Computed values

r2SCAN gives Ca12MgZn6 (space group Im-3) a Drude plasma frequency of 2.10 eV, a Fermi-surface rms average of v_F of 2.52 ×10⁵ m/s and a ρλ of 31.1 ×10⁻¹⁶ Ω m².